DFT results

Si (elemental silicon), Tc interstitial, charge 0, spin 1/2, about D2d symmetry, nucleus: Si with 4 Si at 2.35 to 2.36 Å, 4.52 Å from the atom with the most spin, mean of 8 alike by HSE06 hybrid DFT (remark: sensitive to the k-mesh; the isotropic part lacks core polarization) => ²⁹Si isotropic hf coupling (A_xx + A_yy + A_zz)/3 -17.8 MHz, silicon-29 dipolar hyperfine coupling constant (A∥ − A_iso)/2 -0.79 MHz